Calculated properties

Crystal; Symmetry; Method; Result
GdY3V4O16; C222; DFT (r2SCAN); Curie–Weiss temperature 0.056 K
Y5AlSi2; I4/mcm; DFT (r2SCAN); "K/μ 1.48; longitudinal speed of sound 5.11 km s⁻¹; transverse wave speed cT 3.05 km s⁻¹; average speed of sound 3.38 km s⁻¹; Debye temperature θD 342 K; minimum lattice thermal conductivity κ_min 0.72 W/m-K"
La6NiGe2; P-62m; DFT (r2SCAN); "bare Drude plasma energy 2.27 eV; lowest bulk plasmon energy 11.69 eV; quasi-static Q_LSPR (−ε1/ε2) at 633 nm 0.09; solar absorptance of an opaque sample 40 %; fraction of daylight transmitted by a 10-nm-thick film 24 %; width of the photon-energy range with hyperbolic dispersion 0.00 eV"
Sc3Ag4Ge2Si2; Immm; DFT (r2SCAN); "second-order elastic constant C11 175 GPa; second-order elastic constant C12 75.6 GPa; second-order elastic constant C13 65.7 GPa; second-order elastic constant C22 164 GPa; second-order elastic constant C23 75.2 GPa; second-order elastic constant C33 188 GPa"
NdIr4B4; P42/n; DFT (r2SCAN); "imaginary dielectric function ε2 (interband only) at 0.5 eV 46; imaginary dielectric function ε2 (interband only) at 0.75 eV 31; imaginary dielectric function ε2 (interband only) at 1 eV 18; imaginary dielectric function ε2 (interband only) at 1.25 eV 20; imaginary dielectric function ε2 (interband only) at 1.5 eV 18; imaginary dielectric function ε2 (interband only) at 2 eV 19"
C19H18N2O; Cc; r²SCAN+rVV10; me* 18.00 m_0
vendidaite (Al2(SO4)(OH)3Cl·6H2O); -; r²SCAN+rVV10; volume per atom 8.8 A^3/atom
Cs2AgCmBr6; Fm-3m; r²SCAN+rVV10; "dNN(Ag–Br) 2.80 angstrom; Cm–Br nearest-neighbor distance 2.83 angstrom; dNN(Cs–Br) 3.98 angstrom"
LaYRu; P21/c; DFT (r2SCAN); "abs. cross section per particle volume (small sphere in water, 400–700 nm) 14 μm²/μm³; abs. cross section per particle volume (small sphere in water, 700–1350 nm) 5.6 μm²/μm³"
Y2RuIr; Fm-3m; DFT (r2SCAN); "avg. Bader charge (Y) 1.60 e; avg. Bader charge (Ru) -1.27 e; avg. Bader charge (Ir) -1.94 e"
Ba2SnF8; C2/m; DFT (r2SCAN); "conduction-band density-of-states effective mass 0.79 m_0; effective density of states in the conduction band at 300 K 1.8e+19 cm^-3; splitting between the lowest and second-lowest conduction bands 3.06 eV; effective mass of holes 3.0 m_0; DOS effective mass m*_DOS (holes) 12 m_0; effective valence band density of states (300 K) 1e+21 cm^-3"
Pt2AsTe; P-6m2; DFT (r2SCAN); "nearest-neighbour Pt–Pt distance 2.68 angstrom; dNN(Pt–As) 2.70 angstrom; dNN(Pt–Te) 2.76 angstrom"
Y3PN5; I4/mcm; DFT (r2SCAN); "abs. cross section per particle volume (small sphere in water, 400–700 nm) 3.8 μm²/μm³; abs. cross section per particle volume (small sphere in water, 700–1350 nm) 19 μm²/μm³"
NdZnPO; R-3m; r²SCAN shifted to the HSE06 gap; "long-wavelength index of refraction 2.77; clamped-ion dielectric permittivity ε(∞) 7.69; real refractive index (589 nm) 3.02; long-wavelength Δn 0.011; birefringence Δn at 589 nm 0.043; direct absorption onset at α = 1 μm⁻¹ 2.69 eV"
Hg2SnS2Br2; P21/c; r²SCAN+rVV10; energy separation between the two highest valence bands 0.00 eV
La2SnSe; Cmcm; hybrid DFT (HSE06); computed E_gap 0.00 eV
Sc2ZrZn5; Amm2; DFT (r2SCAN); "imaginary dielectric function ε2 (interband only) at 3 eV 14; imaginary dielectric function ε2 (interband only) at 5 eV 9.3"
Cr2NiPd9; P4/mmm; DFT (r2SCAN); magnetic moment per atom 0.00 μB/atom
KSn2(PO4)3; R-3; DFT (r2SCAN); "dNN(P–O) 1.53 angstrom; dNN(Sn–O) 2.02 angstrom; dNN(K–O) 2.70 angstrom"
SrPb2(BO3)2; P-3; r²SCAN+rVV10; computed Eg^dir (with SOC) 3.64 eV
Sr4VMoO8; C2/m; r²SCAN+U; "K/μ 1.73; longitudinal speed of sound 6.65 km s⁻¹; transverse wave speed cT 3.80 km s⁻¹; average speed of sound 4.23 km s⁻¹; Debye temperature θD 525 K; minimum lattice thermal conductivity κ_min 1.4 W/m-K"
FrTl2F7; Cmmm; r²SCAN shifted to the HSE06 gap; "na(589 nm) 1.68; refractive index along the b axis at 589 nm 1.66; index of refraction along c at a wavelength of 589 nm 1.65"
Cu4MnCl6F; F-43m; r²SCAN+U; "real part of the dielectric function at 633 nm 3.1; ε″(633 nm) 0.09"
C12H8CoN4; C2/c; r²SCAN+rVV10; "K/μ 1.75; longitudinal speed of sound 4.61 km s⁻¹; transverse wave speed cT 2.62 km s⁻¹; average speed of sound 2.91 km s⁻¹; Debye temperature θD 399 K; minimum lattice thermal conductivity κ_min 1.2 W/m-K"